DFT results

Calculations on N on O's site next to interstitial Cu in alpha-quartz SiO2 [P3221] (charge +1, spin 1/2, about C1 symmetry, nucleus: Cu with 1 N at 1.82 Å and 3 O at 1.93 to 2.31 Å, part of the defect and with the most spin) with HSE06 (remark: transition-metal guests' couplings missed their lab check; the orbital term is left out, and may be large) yield a dipolar ⁶³Cu hyperfine coupling A_dip (A∥ = A_iso + 2A_dip) of 256 MHz. With r²SCAN on HSE06 geometries, we obtain for Cu on Zn's site in wurtzite ZnO [P63mc] (charge 0, spin 1/2, about Cs symmetry, nucleus: Cu with 4 O at 1.89 to 2.01 Å, part of the defect and with the most spin) (remark: transition-metal guests' couplings missed their lab check; its structure isn't quite that of the measured centre; the orbital term is left out, and may be large) a dipolar ⁶³Cu hyperfine coupling A_dip (A∥ = A_iso + 2A_dip) of 269 MHz. With DD-PBE0 on HSE06 geometries, we obtain for a Cu atom occupying a Si lattice site in 4H-CSi (4H polytype, charge -2, spin 1/2, on the hexagonal site of Si, about Cs symmetry, nucleus: Cu with 4 C at 2.01 to 2.05 Å, part of the defect and with the most spin) (remark: transition-metal guests' couplings missed their lab check; the orbital term is left out, and may be large) a dipolar ⁶³Cu hyperfine coupling A_dip (A∥ = A_iso + 2A_dip) of -144 MHz. With r²SCAN on HSE06 geometries, we obtain for a Cu atom occupying a Ga lattice site in hexagonal GaN (charge -1, spin 1/2, about Cs symmetry, nucleus: Cu with 4 N at 1.96 to 2.05 Å, part of the defect and with the most spin) (remark: transition-metal guests' couplings missed their lab check; the orbital term is left out, and may be large) a dipolar ⁶³Cu hyperfine coupling A_dip (A∥ = A_iso + 2A_dip) of 236 MHz.